Crystal & Symmetry & Method & Formation energy [eV per atom] \\
\hline
Ta3Te2 & I4/mmm, no. 139 & DFT-LDA & -0.26 \\